[DFT (r2SCAN)] gallium monoxide (GaO) [#44], at a temperature of 600 K: lattice thermal conductivity within one 100 nm grain (a) = 12 W/(m K), lattice thermal conductivity within one 100 nm grain (b) = 6.5 W/(m K), lattice thermal conductivity within one 100 nm grain (c) = 9.3 W/(m K)
[r²SCAN+U] SrFe2Se4O12 [#10], at a temperature of 300 K: lattice thermal conductivity within one 100 nm grain (a) = 2.0 W/(m K), lattice thermal conductivity within one 100 nm grain (b) = 3.5 W/(m K), lattice thermal conductivity within one 100 nm grain (c) = 2.0 W/(m K)
[r²SCAN+U] BiMnB2O6 [#2], at a temperature of 600 K: lattice thermal conductivity within one 100 nm grain (a) = 2.6 W/(m K), lattice thermal conductivity within one 100 nm grain (b) = 2.4 W/(m K), lattice thermal conductivity within one 100 nm grain (c) = 2.1 W/(m K)
[r²SCAN+U] CoMnO3 [R-3], at 300 K: lattice thermal conductivity within one 100 nm grain (a) = 11 W/(m K), lattice thermal conductivity within one 100 nm grain (b) = 11 W/(m K), lattice thermal conductivity within one 100 nm grain (c) = 8.3 W/(m K)